At the PBEsol level, the step along [-12-10] on the (10-10) surface of Co (space group P63/mmc, #194) (unreconstructed, terrace ending in a close pair of planes, one layer high, from the vicinal (20-21) surface with terraces 7.9 Å wide, second lowest-energy edge termination in PBEsol, whose least coordinated atom is Co with 6 neighbours) (remark: such dipoles came out smaller than the few measured ones) shows an electric dipole moment of one repeat length of step (positive for work function change ΔΦ < 0) of 0.211 D.